Calculated properties

| formula | space group | system | functional | remark | result | measured |
|---|---|---|---|---|---|---|
| Rh(111) [Fm-3m]/BeO(0001)A [P6_3mc] | - | - | r2SCAN+rVV10 | this method failed a lab check: work of separation | work of separation 1.39 J m⁻² | - |
| PtSTe on MoSTe | - | - | r2SCAN+rVV10 with HSE06 band edges | - | conduction band offset ΔE_c (positive if lower in MoSTe) -0.378 eV | - |
| P21/c Co2Al9(001) on I4/mmm SnF4(001) | - | - | r2SCAN+rVV10 | - | shortest film–substrate distance 1.66 angstrom; interface dipole -2.66 eV | - |
| CaS(100) [Fm-3m] contacted by Hf2Si(001) [I4/mcm] | - | - | r2SCAN+rVV10 with HSE06 band edges | this method failed a lab check: a barrier's change between two metals on one substrate | n-type barrier height 0.124 eV; p-type barrier height 3.27 eV | - |
| YGe(010) [Cmcm]/CaBr2(010) [Pnnm] | - | - | r2SCAN+rVV10 | this method failed a lab check: work of separation | work of separation 0.745 J m⁻² | - |
| Pt3Ni–a-ZrO2 interface | - | - | r2SCAN with HSE06 band edges | a learned potential made the glass; doubtful | p-type barrier height 2.94 eV | - |
| RaLaFe2O5 | P4/mmm | - | HSE06 | - | computed smallest direct band-gap energy E_g,dir 1.43 eV; mass density 7.50 g/cm^3; formation energy ΔE_cp relative to the most competing phases 21 meV per atom | - |
| Ba3TiO4(O2) | R3c | - | r2SCAN | - | K_0 60 GPa | - |
| Sc2Bi | P4/nmm | - | r2SCAN+rVV10 | the magnetic order is undecided | magnetic moment 0.15 μ_B/atom | - |
| R-3c AlF3(10-14) on F-43m AlP(110) | - | - | r2SCAN+rVV10 with HSE06 band edges | - | valence band offset ΔE_v (positive if lower in AlP) -6.65 eV; conduction band offset ΔE_c (positive if lower in AlP) 1.83 eV | - |
| Ni2BeZn | P4/mmm | - | r2SCAN | - | shear modulus 93 GPa; elastic modulus (E) 239 GPa | - |
| Mg(0001) [P6_3/mmc]/K2Te(111) [Fm-3m] | - | - | r2SCAN+rVV10 | - | shortest film–substrate distance 2.90 angstrom; interface dipole 1.37 eV | - |
| Ti3AlC2(0001) [P6_3/mmc]/GaAs(111)B [F-43m] | - | - | r2SCAN+rVV10 | this method failed a lab check: work of separation | work of separation 3.72 J m⁻² | - |
| MgF2(100) [P4_2/mnm]/C(110) [Fd-3m] | - | - | r2SCAN+rVV10 | - | shortest film–substrate distance 2.80 angstrom | - |
| Pm-3m AuZn(100) on P63mc AlN(10-10), fit 2 | - | - | r2SCAN+rVV10 | - | shortest film–substrate distance 1.97 angstrom; interface dipole -0.0967 eV | - |
| Mo2Ni3P | Fd-3m | - | r2SCAN | - | volume 13.5 Å³ per atom | - |
| Ir4Be3Si | I4/mmm | - | r2SCAN | - | ΔE_f -0.73 eV per atom | - |
| Lu2Ti4Ga3N3 | Cmcm | (310) surface | PBEsol | - | surface energy γ 1.82 J m⁻² | - |
| delafossite CuGaO2 | - | partner: Ag(001), face: (0 0 1) | r2SCAN+rVV10 | - | r2SCAN+rVV10 work of adhesion W_ad with Ag(001) 2.45 J m⁻²; W_ad/W_coh with Ag(001) (r²SCAN+rVV10) 0.96; γ_int with Ag(001) (r²SCAN+rVV10) 1.27 J m⁻² | - |
| β-Ga2O3/β-Al1.5In0.5O3 on β-Ga2O3(010) | - | - | a dielectric-dependent hybrid+SOC | this method failed a lab check: barrier for holes | valence band offset ΔE_v (positive if lower in β-Al1.5In0.5O3) 0.225 eV | - |
| Re/Si(111) interface | - | - | r2SCAN with HSE06 band edges | - | n-type barrier height 0.554 eV; p-type barrier height 0.565 eV | Re on Si: Schottky barrier for electrons 0.77 eV ((100) face, n-type Si, polycrystalline metal, I-V) |
| AgCl(110) [Fm-3m]/Sc2Se3(001) [Fddd] interface | - | - | r2SCAN+rVV10 with HSE06 band edges | - | valence band offset ΔE_v (positive if lower in Sc2Se3) -1.09 eV; conduction band offset ΔE_c (positive if lower in Sc2Se3) 0.0214 eV | - |
| CaS(100) [Fm-3m] contacted by Co2MnSn(100) [Fm-3m] | - | - | r2SCAN+rVV10 with HSE06 band edges | this method failed a lab check: a barrier's change between two metals on one substrate | n-type barrier height 0.627 eV; p-type barrier height 2.77 eV | - |
| Cu(111) [Fm-3m]/Ta2O5(110) [C2/c] | - | - | r2SCAN+rVV10 | - | shortest film–substrate distance 2.02 angstrom; interface dipole 0.418 eV | - |